First-principles data

N12 gives GeSi2VZr2 (Cmmm, No. 65) an electronic DOS in a window of about ±0.2 eV centered on the Fermi energy of 0.802 states/eV per atom, a spin polarisation of the electronic states near the Fermi level of 13.95 % and a largest on-site spin moment of 0.445 μ_B.

DFT (LDA) gives Ga2In2N3Sb (R3m, No. 160) an electronic DOS in a window of about ±0.2 eV centered on the Fermi energy of 0.180 states/eV per atom.

vdW-DF-cx gives V2In (I4/mmm) (+3% uniaxial strain along [001], other dimensions held) an electronic DOS in a window of about ±0.2 eV centered on the Fermi energy of 0.718 states/eV per atom, a mean Fermi speed of 3.499 10⁵ m/s, an E_strain of 9.079 meV per atom and a stress along the uniaxial loading direction (positive for tension) of 5.881 GPa.

LDA (VWN) predicts that LuPd2Ag intermetallic (P4/mmm, No. 123) (on the lattice of ScPd2Ag) has an electronic DOS in a window of about ±0.2 eV centered on the Fermi energy of 0.445 states/eV per atom and a mean Fermi speed of 2.590 10⁵ m/s.

DFT-PBEsol gives Ba2IrAuN (P4/mmm) an electronic DOS in a window of about ±0.2 eV centered on the Fermi energy of 0.382 states/eV per atom, a G_VRH of 33.36 GPa, a Young's modulus (Voigt–Reuss–Hill average) of 86.92 GPa, an elastic stiffness coefficient c11 of 108.3 GPa, an elastic stiffness coefficient c12 of 28.03 GPa and an elastic stiffness coefficient c13 of 33.44 GPa.

AM05 predicts that TaMo5 (Cmmm) (-1% biaxial strain in the (001) plane) has an electronic DOS in a window of about ±0.2 eV centered on the Fermi energy of 0.498 states/eV per atom.

DFT-PBEsol gives Lu6In2O (lutetium indium oxide) (Fm-3m, No. 225) an electronic DOS in a window of about ±0.2 eV centered on the Fermi energy of 0.847 states/eV per atom, a G_VRH of 43.54 GPa, a Young's modulus (Voigt–Reuss–Hill average) of 109.1 GPa, an elastic stiffness coefficient c11 of 121.5 GPa, an elastic stiffness coefficient c12 of 49.40 GPa and an elastic stiffness coefficient c44 of 49.38 GPa.

revTPSS predicts that PtNiSi4 (platinum nickel silicide) (R-3m, No. 166) has an electronic DOS in a window of about ±0.2 eV centered on the Fermi energy of 0.322 states/eV per atom.